1. YFeNiGe₂ in I-4m2: r2SCAN meta-GGA heat of formation -0.57 eV per atom
2. Pb₃MgCl₈ in R-3m: r²SCAN+rVV10 m_e* (DOS) 1.8 m_0, effective conduction band density of states (300 K) 5.9e+19 cm⁻³, gap to the next-higher conduction band 0.47 eV, effective mass of a hole (m*_h) 1.9 m_0, hole density-of-states effective mass 4.5 m_0, effective density of states for holes at T = 300 K 2.4e+20 cm⁻³
3. UNbO5 in P2221: r²SCAN+U closest Nb–O contact distance 1.76 Å, closest U–O contact distance 2.05 Å
4. C₁₁H₁₁FN₂OS in P-1: r²SCAN+rVV10 average QTAIM atomic volume of C 9.2 Å^3, average QTAIM atomic volume of H 6.1 Å^3, average QTAIM atomic volume of O 17.3 Å^3, average QTAIM atomic volume of N 12.1 Å^3, average QTAIM atomic volume of S 31.7 Å^3, average QTAIM atomic volume of F 16.4 Å^3
5. Sb in Pm-3m: r²SCAN+rVV10 lightness in the CIE L*a*b* color space 97, CIELAB red-green coordinate a* 0.00, CIELAB b* 0.00, CIE 1976 a,b chroma 0.00
6. Sc₁₂HfIn₃ in P4/mmm: r2SCAN meta-GGA resistivity–mean free path product along the worst axis 54.4 ×10⁻¹⁶ Ω m², degree of spin polarization of the current 28 %
7. Cs₃LaNb₂O₈ in P-3m1: r2SCAN meta-GGA conduction-band effective mass 1.10 m_0
8. Sr2CuIn3 in Fmmm: r2SCAN meta-GGA real permittivity ε′ at 633 nm -6.5, imaginary part of the dielectric function at 633 nm 14
9. K₃NbO(PO₄)₂ in P2₁/c: r2SCAN meta-GGA oxygen 2p occupation number per atom 5.0, VBM-referenced center of mass of the occupied O 2p partial DOS -2.46 eV
10. K₂NaBP₂ in C2/m: r²SCAN+rVV10 conduction-band effective mass 1.50 m_0
11. SrPF in Cmcm: r2SCAN meta-GGA heat of formation -2.57 eV per atom
12. Ag₃Au₈In₂ in Cmmm: r2SCAN meta-GGA average Bader charge of Ag 0.22 e, average Bader charge of Au -0.31 e, average Bader charge of In 0.89 e